Relaxed structures from a DFT study of In on Al's site near the interface of amorphous Al2O3 on amorphous In3GaZn2O8

They can include metastable forms and reference structures, such as a clean host or a free molecule. Learned potentials proposed many of the starting structures, and made any amorphous part.

A periodic cell (Al51Ga10In31O158Zn20, charge -1, net moment 1 μB), relaxed in HSE06:
270
Lattice="11 0 0 0 11 0 0 0 26.1985" pbc="T T T"
O 7.554 9.456 0.224
O 0.324 10.039 0.209
In 8.217 3.518 0.428
O 5.528 7.19 0.6
In 2.596 3.735 0.68
Zn 6.967 0.212 0.817
Zn 3.6 0.319 0.776
O 9.253 5.154 1.017
Ga 5.744 5.31 1.037
O 6.004 3.158 1.123
In 3.455 7.458 1.112
O 1.297 7.693 1.134
In 9.389 9.068 1.08
O 3.88 5.217 1.408
In 0.113 5.977 1.44
Zn 0.057 2.393 1.626
O 9.183 2.244 1.708
O 3.266 9.653 1.749
O 3.296 2.012 1.912
Zn 1.33 9.696 1.962
O 1.053 3.954 2.275
O 5.867 0.116 2.417
O 9.468 7.471 2.4
O 0.865 0.773 2.573
O 8.857 10.491 2.561
O 6.538 5.655 2.732
Zn 8.477 5.715 2.724
In 5.363 2.108 2.772
O 3.912 7.249 3.155
Zn 4.147 5.17 3.426
Ga 10.32 0.066 3.508
Ga 2.348 1.52 3.482
Zn 8.88 2.696 3.55
O 0.575 6.481 3.611
O 0.244 9.421 3.634
In 4.257 9.424 3.594
O 7.166 1.946 3.951
O 9.447 4.483 4.02
Ga 10.207 7.714 4.117
O 4.747 3.496 4.16
O 6.144 8.916 4.174
In 7.254 10.69 4.16
O 3.533 0.334 4.283
In 0.653 4.413 4.322
Zn 2.318 7.084 4.317
O 10.043 1.466 4.613
In 6.439 6.895 4.587
O 2.672 5.249 4.824
O 1.774 2.565 4.887
O 8.548 7.128 4.998
O 2.939 8.688 5.235
Zn 1.18 9.476 5.39
In 6.305 2.881 5.614
O 8.823 10.164 5.588
O 6.854 4.993 5.676
O 10.842 8.084 5.894
Zn 4.32 0.506 6.049
O 6.34 0.485 5.994
In 8.961 4.972 6.059
In 3.104 3.897 6.243
O 0.113 4.846 6.294
O 5.171 6.948 6.27
In 9.148 1.04 6.485
Zn 1.166 1.583 6.53
O 4.505 2.394 6.601
O 8.114 2.946 6.745
In 8.879 8.404 6.844
O 1.164 10.649 6.872
Zn 0.369 6.566 7.079
In 3.887 8.249 7.137
Zn 5.859 5.478 7.312
O 10.596 2.016 7.499
O 9.343 6.41 7.64
O 4.307 10.289 7.612
O 2.114 2.825 7.762
O 1.781 7.753 7.879
O 7.177 8.753 7.989
In 6.436 10.761 8.008
O 4.161 4.715 8.073
Ga 0.924 9.459 8.222
O 8.354 0.57 8.408
In 4.003 2.534 8.693
In 7.775 2.783 8.846
O 10.175 9.129 8.783
O 5.948 1.718 8.922
O 6.814 4.82 8.922
In 0.351 3.013 9.101
Zn 8.62 5.602 9.25
O 4.371 8.025 9.241
O 9.429 3.851 9.729
Zn 2.249 7.508 9.829
O 1.811 9.653 9.838
In 3.942 10.108 9.845
In 6.545 8.156 9.89
O 3.256 1.075 9.982
In 4.796 5.23 10.037
In 9.24 0.102 10.207
O 6.052 10.19 10.206
Ga 10.134 8.063 10.342
O 10.848 1.336 10.369
O 1.754 3.772 10.411
O 8.489 7.199 10.419
Zn 1.498 0.445 10.655
O 4.584 3.278 10.701
O 0.506 6.926 10.666
Zn 5.943 1.695 10.92
O 7.95 1.71 10.906
O 3.182 6.315 11.059
O 5.991 6.502 11.162
Ga 2.951 2.803 11.544
O 9.844 9.528 11.525
In 9.225 2.992 11.878
In 1.385 5.333 11.869
O 3.699 9.537 12.001
Zn 7.847 6.417 12.159
O 2.084 1.338 12.302
In 4.458 7.488 12.282
O 10.796 4.056 12.511
O 5.309 1.241 12.672
O 7.976 4.571 12.686
O 6.204 8.578 12.69
Zn 5.506 10.359 12.693
O 2.865 4.116 12.835
O 10.023 1.45 13.326
Ga 9.92 8.976 13.298
O 8.678 7.608 13.508
Ga 0.845 1.468 13.604
In 2.444 9.46 13.64
O 0.611 8.395 13.766
O 3.375 7.537 13.991
O 0.906 5.683 14.061
Ga 5.895 1.99 14.208
O 5.62 3.848 14.241
Al 10.974 4.237 14.237
Al 7.395 4.199 14.289
Zn 3.789 4.43 14.387
O 7.691 2.435 14.483
In 7.119 8.591 14.544
O 6.369 10.549 14.644
O 1.339 10.97 14.556
O 0.971 2.89 14.757
O 9.417 9.967 14.805
Al 0.753 7.108 14.982
In 9.159 1.118 15.221
O 9.574 4.457 15.316
O 7.297 5.651 15.378
O 3.04 9.382 15.713
Al 3.635 7.643 15.822
O 5.254 1.599 15.947
O 4.049 5.782 15.882
O 10.203 7.279 15.878
O 5.608 7.703 15.861
Al 8.957 6.007 16.024
O 1.931 6.9 16.247
Al 1.818 10.542 16.247
Al 6.157 0.102 16.284
O 3.041 3.541 16.272
Al 9.755 8.99 16.275
Al 5.758 5.874 16.38
Al 1.246 2.652 16.518
O 8.063 8.481 16.55
O 10.414 2.082 16.703
Al 2.407 5.209 16.699
O 7.838 0.437 16.787
O 2.082 1.153 16.866
O 0.272 9.755 16.918
Al 4.565 2.904 16.964
O 0.718 4.339 17.052
O 5.739 4.22 17.248
Al 9.788 3.676 17.274
O 5.436 9.885 17.316
Al 6.504 8.31 17.401
O 8.899 5.276 17.647
O 8.054 2.97 17.764
O 6.567 6.487 17.896
O 3.877 7.762 17.866
Al 7.268 4.533 18.15
O 2.584 10.283 18.212
Al 7.927 1.32 18.311
Al 4.074 9.422 18.321
O 4.199 2.084 18.458
O 2.616 5.306 18.453
Al 0.821 9.652 18.645
Al 2.559 1.153 18.689
O 1.449 2.583 18.791
Al 2.709 6.976 18.935
O 6.462 0.726 19.132
O 10.222 3.524 19.118
Al 1.151 4.378 19.054
O 1.344 8.042 19.107
O 6.867 8.843 19.07
O 9.319 0.927 19.337
O 10.159 9.101 19.279
O 0.128 5.769 19.435
O 0.762 0.226 19.541
Al 10.882 1.887 19.494
O 7.497 4.723 19.924
Al 9.508 5.033 19.932
In 7.229 7.025 19.911
Al 10.775 7.459 19.916
Al 5.058 1.61 19.965
O 4.515 9.386 20.124
O 9.132 6.791 20.216
Al 6.37 10.136 20.206
Al 9.472 10.393 20.229
O 3.34 0.925 20.38
O 3.298 6.86 20.593
O 1.839 4.324 20.913
O 5.89 2.831 21.014
O 5.68 6.304 20.986
O 7.952 10.284 21.038
O 0.431 1.92 21.248
O 5.543 0.378 21.348
Al 4.73 7.799 21.316
Al 0.93 0.206 21.434
Al 6.094 4.602 21.365
Al 3.775 10.536 21.448
O 2.076 9.857 21.544
O 9.895 4.591 21.617
O 0.243 7.444 21.623
Al 2.93 5.508 21.675
O 10.39 10.421 21.714
O 6.238 8.692 21.835
Al 1.345 3.109 22.086
Al 6.504 1.655 22.338
O 4.305 4.534 22.257
Al 1.72 8.169 22.413
Al 0.13 5.764 22.52
O 3.615 8.31 22.627
Al 7.524 9.592 22.602
O 8.154 2.306 22.711
O 7.174 4.868 22.838
O 1.898 6.303 22.869
O 2.714 2.387 23.017
Al 8.835 4.149 22.969
O 3.96 10.929 23.265
O 0.97 0.408 23.421
O 0.639 4.053 23.355
O 8.948 8.917 23.423
Al 10.429 10.016 23.411
O 6.937 0.054 23.5
Al 4.096 3.357 23.542
O 5.555 2.364 23.701
O 9.763 5.91 23.692
Al 2.605 0.824 23.864
O 0.72 8.819 23.858
O 4.958 6.416 24.105
Al 6.513 5.762 24.238
Al 4.102 7.878 24.247
Al 8.613 1.605 24.285
Al 5.37 10.791 24.337
Al 9.203 7.399 24.375
O 9.808 0.326 24.561
O 9.351 3.377 24.6
O 7.511 7.132 24.805
O 5.348 9.085 24.788
Al 0.091 3.802 24.985
O 3.988 3.343 25.319
Al 0.511 0.562 25.366
O 2.772 8.039 25.36
O 2.329 0.555 25.538
O 7.458 1.783 25.626
Al 5.665 2.531 25.595
O 6.59 4.646 25.602
Al 0.968 8.392 25.621
O 5.176 0.726 25.829
O 10.211 7.772 25.759
Al 6.513 8.216 25.806
O 0.433 2.277 25.859
O 1.022 4.9 25.99

A periodic cell (Al103Ga20In61O316Zn40), relaxed in HSE06:
540
Lattice="11 11 0 -11 11 0 0 0 26.1985" pbc="T T T"
O -3.451 9.464 0.247
O 7.538 9.451 0.241
O 0.332 10.047 0.209
O 0.316 21.044 0.223
In -2.773 3.512 0.422
In -2.754 14.514 0.404
O -5.465 7.191 0.624
O 5.534 7.176 0.614
In 2.587 3.74 0.678
In 2.592 14.742 0.667
Zn -4.065 11.219 0.812
Zn 6.934 11.21 0.803
Zn -7.402 11.326 0.775
Zn 3.597 11.324 0.775
O -1.745 5.147 1.034
Ga -5.253 5.31 1.045
O -1.757 16.159 1.032
Ga -5.256 16.294 1.049
In 3.464 7.455 1.111
O 1.308 7.7 1.145
In -1.61 9.08 1.084
O -5.003 14.183 1.146
O 6.001 14.168 1.131
In 3.464 18.461 1.101
O 1.309 18.697 1.14
In -1.621 20.075 1.084
O 3.875 5.215 1.423
In 0.107 5.996 1.425
O 3.88 16.215 1.415
In 0.102 16.995 1.431
Zn 0.057 2.403 1.621
Zn 0.064 13.397 1.624
O -1.814 2.241 1.715
O -1.809 13.248 1.713
O -7.731 9.661 1.755
O 3.272 9.66 1.754
O -7.697 13.019 1.925
O 3.304 13.02 1.918
Zn -9.667 9.699 1.959
Zn 1.335 9.7 1.957
O 1.056 3.958 2.28
O 1.059 14.955 2.283
O -1.527 7.476 2.402
O -5.134 11.117 2.438
O 5.865 11.116 2.43
O -1.535 18.476 2.409
O -2.134 10.488 2.583
O 8.859 10.485 2.582
O -10.131 11.781 2.577
O 0.873 11.778 2.581
Zn -2.52 5.715 2.731
Zn -2.531 16.715 2.732
O -4.46 5.659 2.75
In -5.636 13.114 2.78
In 5.366 13.114 2.773
O -4.47 16.662 2.757
O -7.084 7.253 3.153
O 3.922 7.255 3.16
Zn 4.144 5.166 3.429
Zn 4.135 16.166 3.422
Zn -2.116 2.697 3.55
Ga -0.668 11.072 3.512
Ga 10.33 11.073 3.502
Ga -8.648 12.522 3.484
Ga 2.355 12.528 3.482
Zn -2.117 13.698 3.545
O 0.582 6.486 3.614
In -6.735 9.428 3.587
O 0.255 9.425 3.639
In 4.266 9.433 3.587
O 0.574 17.486 3.613
O 0.252 20.426 3.639
O -1.549 4.481 4.029
O 7.168 12.95 3.953
O -3.831 12.95 3.955
O -1.555 15.483 4.028
Ga -0.787 7.719 4.113
Ga -0.795 18.72 4.118
O -4.858 8.921 4.196
O 6.141 8.924 4.201
In -3.737 10.69 4.161
In 7.262 10.692 4.162
O -6.258 14.494 4.183
O 4.746 14.498 4.172
In 0.66 4.421 4.319
Zn 2.326 7.086 4.307
O -7.471 11.331 4.294
O 3.532 11.336 4.29
In 0.655 15.419 4.318
Zn 2.32 18.087 4.299
O -0.958 1.461 4.618
In -4.559 6.896 4.585
In 6.437 6.899 4.59
O -0.955 12.468 4.619
O 2.68 5.253 4.838
O 2.674 16.254 4.833
O 1.778 2.566 4.89
O 1.779 13.568 4.89
O -2.45 7.131 4.995
O -2.456 18.131 5.004
O -8.06 8.686 5.231
O 2.946 8.688 5.235
Zn 1.189 9.477 5.39
Zn 1.184 20.476 5.392
O -2.173 10.166 5.595
O 8.816 10.161 5.606
In -4.685 13.878 5.62
In 6.313 13.882 5.614
O -4.134 4.993 5.68
O -4.14 15.991 5.684
O -0.157 8.088 5.893
O -0.163 19.089 5.895
Zn -6.669 11.501 6.049
O -4.648 11.486 5.996
Zn 4.33 11.509 6.047
O 6.349 11.491 5.996
In -2.031 4.97 6.061
In -2.036 15.971 6.061
In 3.12 3.874 6.23
In 3.113 14.884 6.232
O 0.12 4.851 6.291
O -5.834 6.931 6.258
O 5.174 6.94 6.274
O 0.115 15.85 6.29
Zn 1.166 1.582 6.53
In -1.842 12.04 6.49
In 9.157 12.038 6.489
Zn 1.165 12.588 6.53
O -6.478 13.386 6.613
O 4.518 13.395 6.607
O -2.884 2.942 6.747
In -2.113 8.399 6.833
O -2.884 13.941 6.754
In -2.12 19.399 6.846
O -9.836 10.649 6.873
O 1.162 10.653 6.87
Zn 0.378 6.569 7.07
In -7.109 8.243 7.119
In 3.896 8.253 7.127
Zn 0.374 17.569 7.069
Zn -5.139 5.469 7.309
Zn -5.14 16.467 7.315
O -0.402 2.036 7.489
O -0.4 13.03 7.496
O -1.65 6.407 7.638
O -6.678 10.273 7.598
O 4.318 10.285 7.599
O -1.654 17.406 7.64
O 2.128 2.813 7.757
O 2.124 13.823 7.758
O 1.789 7.76 7.863
O 1.787 18.752 7.864
O -3.821 8.732 7.957
O 7.182 8.74 7.992
In -4.555 10.75 8.001
In 6.445 10.754 8.001
O 4.168 4.706 8.079
O 4.167 15.715 8.075
Ga 0.93 9.465 8.221
Ga 0.935 20.459 8.224
O -2.636 11.55 8.403
O 8.365 11.555 8.403
In -6.992 13.523 8.703
In 4.007 13.534 8.698
O -0.818 9.132 8.78
In 7.78 13.776 8.844
O -0.815 20.128 8.779
O -4.179 4.822 8.916
O -5.043 12.706 8.931
O 5.959 12.718 8.917
In -3.224 13.77 8.852
O -4.183 15.811 8.921
In 0.368 3.001 9.107
In 0.361 14.004 9.112
Zn -2.366 5.59 9.25
O -6.621 8.007 9.211
O 4.376 8.029 9.226
Zn -2.374 16.589 9.249
O -1.566 3.835 9.709
O -1.572 14.835 9.715
Zn 2.257 7.515 9.813
O -9.166 9.631 9.834
O 1.824 9.645 9.831
In -7.03 10.079 9.848
In 3.958 10.098 9.845
Zn 2.252 18.506 9.818
In -4.446 8.133 9.851
In 6.55 8.158 9.898
In 4.799 5.212 10.043
O -7.704 12.035 9.967
O 3.283 12.055 9.97
In 4.796 16.223 10.04
O -4.919 10.157 10.165
O 6.066 10.191 10.173
In -1.742 11.097 10.199
In 9.271 11.098 10.193
O -0.103 1.296 10.326
Ga -0.867 8.063 10.337
O -0.122 12.305 10.342
Ga -0.868 19.056 10.334
O 1.79 3.777 10.388
O -2.511 7.198 10.402
O 1.782 14.773 10.397
O -2.514 18.195 10.405
O 0.506 6.924 10.63
O 0.503 17.914 10.634
Zn -9.451 11.435 10.657
Zn 1.534 11.443 10.658
O -6.41 14.262 10.711
O 4.592 14.272 10.699
Zn -5.059 12.653 10.932
O -3.041 12.685 10.891
Zn 5.949 12.651 10.911
O 7.967 12.686 10.885
O 3.187 6.322 11.04
O -5.013 6.519 11.132
O 5.984 6.505 11.139
O 3.187 17.324 11.052
O -1.18 9.523 11.515
O -1.168 20.522 11.507
Ga -8.043 13.832 11.569
Ga 2.966 13.822 11.563
In 1.391 5.346 11.843
In -1.8 2.988 11.878
In -1.8 13.977 11.886
In 1.39 16.336 11.853
O -7.285 9.537 12.011
O 3.699 9.546 12.007
Zn -3.152 17.403 12.147
Zn -3.163 6.432 12.154
In -6.535 7.487 12.289
In 4.454 7.491 12.28
O -8.9 12.358 12.298
O 2.093 12.357 12.299
O -0.167 4.004 12.427
O -0.188 15.023 12.446
O -3.051 4.569 12.614
O -3.057 15.551 12.634
O -4.798 8.552 12.737
O 6.202 8.574 12.665
O -5.656 12.226 12.699
O 5.323 12.251 12.672
O 2.883 4.155 12.843
Zn -5.496 10.339 12.806
Zn 5.487 10.36 12.769
O 2.888 15.144 12.84
O -0.974 1.43 13.298
Ga -1.105 8.987 13.303
O -0.987 12.425 13.306
Ga -1.085 19.982 13.291
O -2.329 7.606 13.507
O -2.323 18.609 13.48
Ga 0.845 1.465 13.594
In 2.434 9.461 13.647
Ga 0.834 12.472 13.591
O 0.595 8.409 13.742
In -8.543 9.455 13.658
O 0.614 19.402 13.742
O 0.85 5.702 13.988
O 3.371 7.534 13.987
O 0.869 16.693 14.006
O 3.396 18.535 14.008
Al -0.052 4.235 14.151
Ga -5.101 13.035 14.224
Ga 5.896 13.068 14.184
O 5.678 14.911 14.236
Al -0.064 15.245 14.172
Al -3.483 4.232 14.289
O -5.337 14.88 14.265
Al -3.503 15.218 14.305
Zn 3.831 4.469 14.385
O 7.704 13.431 14.441
Zn 3.84 15.484 14.375
In 7.1 8.535 14.541
O -3.297 13.424 14.468
In -3.89 8.533 14.605
O 6.351 10.489 14.639
O -9.641 10.979 14.559
O 1.335 10.983 14.554
O 0.945 2.908 14.73
O -4.655 10.481 14.696
O 0.928 13.908 14.732
O -1.601 9.956 14.822
O 9.431 9.964 14.802
Al 0.726 7.108 14.946
O -1.557 4.5 15.044
Al 0.741 18.105 14.953
O -1.553 15.503 15.098
In -1.855 12.104 15.22
In 9.138 12.101 15.196
O -3.733 16.708 15.35
O -3.721 5.708 15.368
O -7.947 9.387 15.726
O 3.011 9.378 15.714
Al 3.611 7.639 15.832
O 4.031 5.78 15.903
O -0.815 7.276 15.861
Al -7.367 7.64 15.853
O 5.582 7.707 15.876
O 5.241 12.603 15.904
O 4.049 16.782 15.906
O -0.804 18.273 15.853
Al -2.032 5.975 15.959
O -5.386 7.691 15.95
O -5.749 12.588 15.951
Al -2.057 17.003 15.973
O 1.899 6.876 16.209
O 1.917 17.888 16.218
O 3.013 3.538 16.29
Al -1.257 8.985 16.302
Al -9.181 10.542 16.263
Al 1.798 10.547 16.256
Al -4.848 11.082 16.317
Al 6.13 11.093 16.257
O 3.013 14.542 16.261
Al -1.245 19.981 16.273
Al -5.236 5.867 16.397
Al 5.749 5.873 16.38
Al 1.222 2.657 16.489
O 8.059 8.479 16.544
Al 1.212 13.664 16.487
O -2.941 8.503 16.626
O -0.616 2.081 16.666
Al 2.373 5.201 16.708
O -0.621 13.102 16.685
Al 2.383 16.204 16.696
O -3.169 11.441 16.802
O 7.811 11.423 16.767
O 0.256 9.759 16.927
O -8.956 12.16 16.884
O 2.04 12.166 16.873
Al 4.54 13.893 16.942
O 0.277 20.734 16.928
O 0.648 4.32 17.044
Al -6.449 13.896 16.97
O 0.67 15.334 17.046
O -5.268 15.214 17.246
O 5.738 15.196 17.22
O 5.417 9.888 17.313
Al -1.217 3.597 17.386
Al 6.501 8.317 17.401
O -5.509 9.863 17.407
Al -1.236 14.63 17.383
O -2.103 5.182 17.541
Al -4.478 8.288 17.496
O -2.116 16.23 17.571
O -2.968 13.947 17.829
O 8.049 13.912 17.808
O -7.138 7.762 17.868
O 3.821 7.769 17.864
O -4.435 17.485 17.898
O -4.382 6.422 17.966
Al -3.733 4.479 18.108
O -8.416 10.283 18.209
O 2.562 10.288 18.214
Al -3.743 15.531 18.153
Al -6.927 9.419 18.345
Al 4.056 9.427 18.32
Al -3.093 12.289 18.348
Al 7.914 12.258 18.316
O 4.19 13.077 18.443
O 2.59 16.305 18.447
O 2.531 5.323 18.461
O -6.801 13.06 18.462
Al 0.795 9.656 18.661
Al -8.457 12.159 18.708
Al 2.54 12.162 18.694
Al 0.832 20.636 18.661
O 1.422 2.587 18.826
O 1.43 13.589 18.823
Al 2.652 6.993 18.94
Al 2.734 17.963 18.959
Al 1.088 4.387 19.09
O 1.27 8.03 19.117
O 6.855 8.844 19.073
O 6.446 11.705 19.141
Al 1.146 15.379 19.078
O -0.806 3.508 19.182
O -4.537 11.648 19.165
O -0.797 14.519 19.174
O 1.372 19.031 19.157
O -4.203 8.56 19.251
O -0.884 9.128 19.272
O 9.324 11.892 19.333
O -0.828 20.081 19.29
O 0.024 5.777 19.447
O -1.688 11.934 19.371
O 0.105 16.759 19.45
Al -0.122 1.865 19.54
Al -0.121 12.883 19.543
O -10.23 11.213 19.566
O 0.75 11.227 19.567
Al -3.806 6.831 19.694
O -3.516 4.767 19.866
Al -1.581 5.063 19.945
Al -0.364 7.468 19.898
O -3.494 15.739 19.926
In -3.776 18.027 19.91
Al -0.222 18.449 19.94
O -2.095 6.832 20.029
Al -5.938 12.569 19.971
Al 5.054 12.621 19.961
Al -1.505 16.033 19.996
O -6.492 9.389 20.138
O 4.502 9.395 20.127
Al 6.357 10.132 20.224
Al 9.474 10.366 20.242
O -1.875 17.795 20.247
Al -4.641 10.024 20.281
Al -1.539 10.401 20.258
O -7.66 11.909 20.394
O 3.336 11.934 20.381
O 3.275 6.866 20.583
O 3.424 17.798 20.57
O 1.795 4.335 20.918
O -5.08 6.419 20.882
O 1.851 15.335 20.924
O 5.668 6.314 20.987
O 7.949 10.271 21.043
O -5.122 13.841 20.996
O 5.901 13.868 20.992
O -3.051 10.252 21.06
O 0.418 1.907 21.283
Al -6.185 7.8 21.297
Al 4.71 7.806 21.312
O 0.433 12.926 21.283
Al 6.126 15.666 21.338
Al 3.764 10.544 21.449
O -5.455 11.386 21.382
O 5.541 11.402 21.358
Al -4.925 15.611 21.366
O 2.063 9.853 21.541
Al -7.216 10.521 21.477
Al -10.07 11.194 21.459
Al 0.925 11.209 21.462
O -1.182 4.656 21.624
O 0.133 7.45 21.611
O -8.923 9.855 21.578
O 0.248 18.435 21.645
Al 2.899 5.517 21.666
O -0.616 10.429 21.741
O 10.388 10.409 21.73
O -1.108 15.586 21.662
Al 2.945 16.52 21.679
O 6.213 8.714 21.844
O -4.849 8.82 21.956
Al 1.337 3.108 22.098
Al 1.359 14.12 22.099
O 4.361 15.594 22.236
O 4.275 4.545 22.257
Al -4.515 12.684 22.324
Al 6.499 12.69 22.321
Al 1.672 8.168 22.384
Al 1.723 19.173 22.434
Al 0.081 5.776 22.513
O -7.38 8.283 22.599
O 3.589 8.297 22.624
Al -3.469 9.605 22.643
Al 7.519 9.593 22.612
Al 0.137 16.762 22.557
O -2.861 13.31 22.709
O 8.153 13.314 22.71
O -3.836 4.876 22.848
O 1.843 6.322 22.833
O -3.838 15.866 22.84
O 1.913 17.304 22.873
Al -2.185 4.148 22.993
O -8.3 13.393 23.037
O 2.748 13.418 23.011
Al -2.188 15.115 22.985
O 0.597 4.056 23.341
O -7.04 10.928 23.294
O 3.958 10.933 23.268
Al -0.581 10.007 23.43
O -10.036 11.402 23.446
O 0.99 11.424 23.433
O 0.659 15.059 23.372
O -2.064 19.912 23.441
Al -0.582 21.009 23.427
O -2.056 8.916 23.46
O 6.952 11.067 23.514
Al -6.916 14.368 23.547
Al 4.126 14.402 23.526
O -4.005 11.097 23.557
O -1.24 5.899 23.741
O -5.452 13.379 23.703
O 5.565 13.385 23.699
O -1.216 16.91 23.737
O 0.711 8.814 23.858
Al -8.399 11.826 23.881
Al 2.625 11.859 23.872
O 0.711 19.814 23.874
O -6.028 6.439 24.117
O 4.952 6.42 24.122
Al -6.889 7.905 24.23
Al 4.094 7.886 24.24
Al -4.494 16.759 24.243
Al -4.479 5.774 24.251
Al -5.615 10.809 24.346
Al 5.373 10.794 24.332
Al -2.461 12.527 24.268
Al 8.579 12.577 24.28
Al -1.796 7.396 24.404
Al -1.797 18.395 24.396
O -1.669 3.369 24.616
O -1.191 11.323 24.567
O 9.796 11.321 24.573
O -1.66 14.363 24.607
O -3.485 7.136 24.837
O -5.651 9.107 24.816
O 5.347 9.088 24.791
O -3.491 18.12 24.821
Al 0.072 3.813 24.981
Al 0.075 14.808 24.986
O -7.018 14.358 25.327
O 3.995 14.369 25.31
Al 0.5 0.571 25.37
O 2.774 8.043 25.368
Al 0.516 11.577 25.357
O 2.78 19.053 25.356
O 2.336 11.582 25.545
O -4.405 4.651 25.613
Al 0.976 8.398 25.623
O -8.682 11.568 25.557
O -3.555 12.789 25.65
O 7.446 12.782 25.638
Al 5.663 13.545 25.594
Al -5.334 13.565 25.603
O -4.42 15.625 25.598
Al 0.971 19.398 25.63
O -0.78 7.771 25.784
Al -4.491 8.222 25.822
Al 6.505 8.207 25.808
O -5.825 11.748 25.841
O 5.171 11.735 25.826
O -0.791 18.773 25.785
O 0.429 2.29 25.86
O 0.442 13.29 25.866
O 1.016 4.906 25.988
O 1.009 15.908 25.999
